Simulation summary

| Compound | Symmetry | Theory | Computed minimum direct band gap [eV] |
|---|---|---|---|
| ScIrS₃ | P2₁/m, #11 | r2SCAN+rVV10 | 1.29 |